Crystal	Symmetry	System	Theory	Atomic volume [A^3/atom]
trigonal Cd5HgZn2Se8	P3m1, no. 156	-1% uniaxial strain along [0001]	Stillinger-Weber (force field)	26.2